When an O atom (bonded to 1 In and 3 Zn; 2.92 Å from the defect) at an O vacancy (charge +2; the missing O was bonded to 1 In and 3 Zn; nearest metals Zn at 2.1 Å, Zn at 2.1 Å, In at 2.5 Å, Zn at 2.8 Å and In at 3.3 Å) in amorphous In-Zn-O with In:Zn = 1:3 is calculated with HSE06 on r2SCAN geometries (remark: such values missed their lab check; a learned potential made the glass), the C_Q(¹⁷O) is -2.91 MHz.
We ran ωB97M-V/SMD//B3LYP-D4 on the aqueous oxidation of the Si-Si bond of SiF3-SiH3 (a cluster model of silicon) by H2O2 with HCl (3 further explicit waters, etchant at 1 mol/L, its parts already together, multistep oxidation) (remark: this method missed its lab check) and found that its gas-phase electronic contribution to the activation free energy at 25 °C is 98.9 kJ mol⁻¹, its implicit solvation contribution to the free energy barrier at 25 °C is -81.8 kJ mol⁻¹, its ZPE contribution to ΔG‡ at 25 °C is -4.6 kJ mol⁻¹, its thermal enthalpy contribution to the Gibbs free energy of activation at 25 °C is 0.6 kJ mol⁻¹ and its -TΔS term in the Gibbs free energy barrier at 25 °C is 51.0 kJ mol⁻¹.